DFT results

We ran r2SCAN+rVV10 on the etch step (*O)3Si(OCH3) + H2O(g) → (*O)2Si(OCH3)(OH) + *OH (H2O breaking the Si-O back bond) on α-cristobalite SiO2(101) with 4.9 OCH3 per nm² (1.63 nm² cell) and found that its zero-point contribution to the activation barrier measured from the adsorbed reactant is -0.08 eV, its ZPE correction to the transition-state energy relative to the separated reactants is 0.01 eV, its zero-point vibrational energy (ZPVE) correction to the pre-reaction adsorption energy is 0.09 eV and its change in zero-point energy from the separated reactants to the product is 0.10 eV.